Simulation summary

Calculations on CuTa2O6 (copper(II) tantalate) [Immm] with r2SCAN+D3(BJ)-ATM yield a maximum site-projected spin moment of 0.677 μB.